Calculated properties

Task: estimate the SG4 result for Ta2MoZnGa (Pmc21) (remark: doubtful: the cell and its end members may not have kept one structure).
Answer: energy of mixing from Ta2MoGa2 and Ta2MoZn2 in the P4/mbm structure -34.76 meV/atom

Task: estimate the HSE06 result for Co on the Ti site (Co_Ti) in H-phase Ti2AlN (1 in 16).
Answer: substitution energy 2.3 eV

Task: estimate the DD-RSH-CAM result for Ag on the Ca site (Ag_Ca) in CaWO4 (P2/c, No. 13) (1 in 4).
Answer: computed gap between filled and empty levels 3.188 eV, net spin moment of the cell 1 μB and largest spin moment on one atom 0.667 μB

Q: What does PBEsol give for ScHf4Rh5 (P4/mmm, No. 123)?
A: The volume is 17 Å³ per atom.

Task: estimate the WC result for the La2Au6Al(11-20) surface (P-3m1, No. 164) (9.4 Å film).
Answer: density of states within about 0.2 eV of the Fermi level 0.451 states/eV per atom

Q: What does r2SCAN give for Fe on the Co site (Fe_Co) in NbIrCo2 (P4/mmm, No. 123) (1 in 16) (remark: doubtful)?
A: The substitution energy is -0.7 eV.

Q: What does r2SCAN give for a (10-10) surface slab of Cs2LaAgI6 (about 7 Å thick, with Cl for the outermost I)?
A: The ionization potential is 5.3 eV.

Task: estimate the r2SCAN result for Li3NbO4 (Pmn21).
Answer: energy of formation -2.6 eV per atom

Q: What does r2SCAN give for Pt on the Cu site (Pt_Cu) in AgCu2Ga2 (P4/mbm, No. 127) (1 in 12)?
A: The density of states within about 0.4 eV of the Fermi level is 0.204 states/eV per atom.

Q: What does r2SCAN+SOC give for Mg2Y2Ag3Au (I4mm, No. 107)?
A: The volume is 21 Å³ per atom.

Task: estimate the r2SCAN result for Zr on the U site (Zr_U) in UFe2P2 (I4/mmm, No. 139) (1 in 5) (remark: doubtful: it includes the strain energy of another functional's geometry).
Answer: substitution energy -1.1 eV

Task: estimate the PBEsol result for a (110) film of Sr2CaMg3 (about 9 Å thick (on the ordered crystal's own axes), with Na for the outermost Ca).
Answer: work function 2.9 eV

Q: What does r2SCAN give for a (100) surface slab of Pd4Au4Ag (about 8 Å thick (on the ordered crystal's own axes), with Ni for the outermost Au)?
A: The density of states within about 0.2 eV of the Fermi level is 0.733 states/eV per atom, the spin polarisation near the Fermi level is -63.93 % and the largest spin moment on one atom is 1.198 μB.

Q: What does PET-OMat-S (machine-learned potential) give for a neutral B-on-Fe antisite (next to 4 B, 1 Co, 3 Fe and 7 Ni) in Fe4CoNi3B4 (Amm2) (36-atom cell, from the pure elements)?
A: The defect formation energy is 1.6 eV.

Q: What does rVV10 give for PtV2Se6 (C2/m, No. 12)?
A: The density of states within about 0.2 eV of the Fermi level is 0.462 states/eV per atom, the spin polarisation near the Fermi level is 49.66 % and the largest spin moment on one atom is 1.155 μB.

Q: What does PBEsol give for vanadium on the Co site in cubic Laves phase NbCo2 (1 in 16)?
A: The refractive index at 589 nm is 3.088 and the refractive index at 193 nm is 0.980.

Q: What does LDA give for ordered CdS0.75Te0.25 (Cm, No. 8)?
A: The computed band gap is 0.0 eV.

Q: What does r2SCAN give for Ca5MgTe4S2 (C2/m)?
A: The mean distance from S to its 6 nearest neighbours is 2.950 Å and the mean distance from Te to its 6 nearest neighbours is 3.120 Å.

Q: What does PET-OMat-S+D3(BJ) (machine-learned potential) give for the (100) surface of BeZn3Se4 (I-42m) (8.3 Å film)?
A: The surface energy is 1.3 J/m².

Task: estimate the r2SCAN result for neutral Fe on the Ag site (Fe_Ag) in FePd9Ag2 (P4/mmm, No. 123) (24-atom cell, from the pure elements).
Answer: defect formation energy -0.3 eV

Q: What does r2SCAN+SOC give for the (100) surface of WTi3C4 (I4/mmm) (8.6 Å film)?
A: The work function is 3.9 eV.

Task: estimate the r2SCAN-L result for a neutral Fe-on-Ga antisite (next to 4 Fe and 8 Rh) in FeRh4AuGa2 (P4/mmm) (32-atom cell, from the pure elements) (remark: doubtful: it includes the strain energy of another functional's geometry).
Answer: defect formation energy 1.4 eV

Q: What does PBEsol give for Sr3RhIn3Sn2 (P-62m, No. 189)?
A: The computed band gap is 0.0 eV.

Q: What does LDA give for Sc6Ru6ZnGa17 (Fm-3m)?
A: The density of states within about 0.4 eV of the Fermi level is 0.385 states/eV per atom.

Task: estimate the HSE06 result for Au substituting for Cd in Cd2HgO3 (R-3m) (1 in 8) (remark: doubtful: it includes the strain energy of another functional's geometry).
Answer: substitution energy 3.5 eV

Task: estimate the HSEsol result for the (001) surface of MgPd2As (Pnma) (5.6 Å film).
Answer: computed band gap 0.0 eV

Q: What does r2SCAN give for RuNi4 (I4/m, No. 87)?
A: The volume is 11 Å³ per atom.

Task: estimate the HSE06 result for the BiGaO3(100) surface (Pnma, No. 62) (8.4 Å film).
Answer: computed band gap 3.5 eV

Task: estimate the LDA result for the Ti4VGe3(101) surface (I4/mcm, No. 140) (8.8 Å film) (remark: doubtful: it includes the strain energy of another functional's geometry).
Answer: surface energy 2.2 J/m²

Q: What does HSE06 give for the Na2AgAsS4(100) surface (I-4, No. 82) (10.5 Å film)?
A: The computed band gap is 2.7 eV.

Task: estimate the PBEsol result for Hf on the Ba site (Hf_Ba) in cubic BaZrO3 (Pm-3m, No. 221) (1 in 8) (remark: doubtful: the moment doesn't fit the electron count, so bands are partly filled on this k-mesh).
Answer: net spin moment of the cell 1.069 μB and largest spin moment on one atom 0.250 μB

Task: estimate the HSE06 result for a neutral Zr vacancy (V_Zr) in Sc2ZrAl5 (I4/mmm, No. 139) (32-atom cell).
Answer: density of states within about 0.4 eV of the Fermi level 0.359 states/eV per atom